First-principles data

- In₈TeSeS₆ (space group Cm): r²SCAN+D3(BJ)-ATM hole mass (harmonic mean over directions) 0.887 m_e
- B₄AlSb₂As₃ (space group Imm2): GGA-PBE hole mass (harmonic mean over directions) 0.303 m_e, energy of mixing from B4AlSb5 and B4AlAs5 in the Cm structure 51.44 meV/atom
- ordered Ge₀.₅Si₀.₅O₂ (space group P2₁/c), (001) facet, 4.7 Å thick layer: GGA-PBEsol (remark: doubtful: it includes the strain energy of another functional's geometry) surface energy 1.02 J/m2
- SnPbSSe (space group R3m), (112̄0) facet, 8.5 Å thick layer: HSE theoretical band gap 1.52 eV